First-principles data

| compound | symmetry | theory | cell volume per atom [Å³ per atom] |
|---|---|---|---|
| Zn₄SSe₃ | Pmm2, #25 | rev-vdW-DF2 | 20.7 |